Simulation summary

r²SCAN predicts that the S(P) defect (next to 4 Al) in Al₃BP₂As₂ (space group Pmm2, orthorhombic) (1 out of 18) has a theoretical maximum gap around the Fermi energy of 0.998 eV and a theoretical occupied-unoccupied gap of 0.000 eV. HSE predicts that a (101̄0)-oriented surface of Y₂Co₃Ge (space group P6₃/mmc, hexagonal) (9.0 Å slab) has a magnetic moment per atom of 0.65 μ_B/atom. HSE12s gives a (0001)-oriented surface of BaPb₃ (space group R3̄m, rhombohedral) (14.3 Å slab) (remark: doubtful) a density of states within about 0.2 eV of the Fermi energy of 0.448 states/eV per atom. r²SCAN gives Ti₅C₂N₃ (space group Immm, orthorhombic) a formation enthalpy of -1.62 eV per atom.